We ran r²SCANh on Cd27Be6Ga2S35 (P1) and found that its computed band gap E$_g$ is 1.27 eV.

When HfPd2Hg (P4/nmm) is calculated with r²SCAN+rVV10, the volume per atom is 17.7 Å^3/atom.

We ran r²SCAN+rVV10 on a neutral O vacancy in dolomite-type SrSn(BO3)2 (R-3) and found that its vacancy-induced change in total magnetic moment is 0.00 μB.

We ran r²SCAN with spin-orbit coupling on orthorhombic ordered In$_{0.5}$Ga$_{0.5}$As (Pmc2$_1$) and found that its Δ$_{SO}$ (r2SCAN+SOC) is 0.337 eV, its VB-edge spin splitting Δ$_v$ from r2SCAN is 0.000 meV, its r²SCAN linear spin-splitting constant α$_{VBM}$ is 0.35 eV Å, its Rashba character of the spin texture around the valence band maximum in r²SCAN is 89 % and its fraction of the valence-band-edge spin texture along a single axis (r2SCAN) is 82 %.

We ran HSE06 hybrid DFT on orthorhombic Ta$_2$ZrO$_7$ (Pnna) and found that its computed smallest direct gap is 4.52 eV and its computed energy gap including spin-orbit interaction is 4.51 eV.

We ran r²SCANh on triclinic Sn$_8$PtSr$_7$O$_{24}$ (P1) and found that its formation energy per atom is -2.25 eV/atom.

We ran r²SCAN+rVV10 on TiNb6Se13 (Pm) and found that its layer exfoliation energy is 6.8 meV Å⁻².

When the (100) facet of monoclinic In$_2$AuPdRh (P2/m) is calculated with r²SCAN+rVV10, the work function is 4.65 eV.

When monoclinic InBaI$_3$ (P2$_1$/c) is calculated with r2SCAN meta-GGA, the magnetic moment is 0.00 μ_B/atom.

When the (100) facet of B20 CoSi is calculated with r2SCAN meta-GGA, the ΔE$_{ads}$ of undissociated CH$_4$ at the r²SCAN level is -0.15 eV.

We ran r2SCAN meta-GGA on MnHfO3 (R-3) and found that its bulk elastic modulus is 161 GPa.

We ran HSE06 hybrid DFT on CuPt-ordered Ga$_{0.5}$Al$_{0.5}$As and found that its computed band gap E$_g$ is 1.69 eV.

We ran r2SCAN meta-GGA on hexagonal Mg$_{35}$ThB$_{72}$ (P6/mmm) and found that its ρ is 2.95 g/cm3, its signed distance to the hull of all other phases (positive above) is 23 meV atom⁻¹, its crystal binding energy relative to isolated atoms is 4.92 eV/atom and its Fermi-level density of states is 0.23 per eV per atom.

When the (001) facet of orthorhombic WHfSi (Pnma) is calculated with r2SCAN meta-GGA, the work function is 4.35 eV.

When the (010) facet of orthorhombic AlTi$_3$GeSi$_4$ (Cmcm) is calculated with r2SCAN meta-GGA, the H adsorption energy (r2SCAN) is -0.10 eV.

When monoclinic Ti$_{12}$O$_{23}$ (C2/m) is calculated with DFT (PBEsol), the volume per atom is 11.2 Å^3/atom.